the AlH₃(N(CH₃)₃) adsorbate on the Al,Ni-terminated NiAl(110) slab bearing 3.2 preadsorbed PF₃ per nm² (0.94 nm² surface supercell) was studied in rev-vdW-DF2, where its nearest-neighbour Al_ads–Ni_surf distance equals 2.34 Å, its minimum Al-Al bond length between adsorbate and surface equals 2.62 Å, its nearest-neighbour H_ads–Al_surf distance equals 1.82 Å, its nearest-neighbour H_ads–Ni_surf distance equals 1.55 Å, its length of the Al–N bond in the adsorbed state equals 2.01 Å and its length of the C–N bond in the adsorbed state equals 1.49 Å.